HSE06-D3(BJ)//r2SCAN+rVV10 gives RuO4 adsorbed on a full inhibitor layer of 2,2,6,6-tetramethyl-3,5-heptanedione (enol) (bound by Hthd + OH* → C11H19O2* + H2O; 1.4 per nm²) on amorphous SiO2 surface bearing 4.1 OH groups per nm² (1.45 nm² cell) (remark: not checked against measurements; one patch of a glass that a learned potential made; the reference layer relaxed to a lower form; the slab has a lower form) a molecular adsorption energy, E(surface + molecule) − E(surface) − E(molecule) of -0.48 eV.

r2SCAN+rVV10 gives tetrakis(dimethylamido)hafnium adsorbed on a full inhibitor layer of hexamethyldisilazane (bound by SiMe3(NHSiMe3) → Si2C6H18N* + ½ H2; 1.9 per nm²) on clean ruthenium (0001) surface (1.57 nm² cell) (remark: not checked against measurements) a molecular adsorption energy, E(surface + molecule) − E(surface) − E(molecule) of -0.70 eV.

rev-vdW-DF2//r2SCAN+rVV10 gives tetrakis(dimethylamido)hafnium adsorbed on a full inhibitor layer of acetylacetone (enol) (bound by Hacac → C5H7O2* + ½ H2; 2.7 per nm²) on clean tungsten (110) surface (1.48 nm² cell) (remark: not checked against measurements) a molecular adsorption energy, E(surface + molecule) − E(surface) − E(molecule) of -0.64 eV.

optB88-vdW//r2SCAN+rVV10 gives benzoic acid adsorbed on amorphous Si3N4 surface with 4.3 NH2 nm⁻² and 4.3 NH nm⁻² (1.16 nm² cell) (remark: not checked against measurements; one patch of a glass that a learned potential made; the slab has a lower form) a molecular adsorption energy, E(surface + molecule) − E(surface) − E(molecule) of -1.27 eV.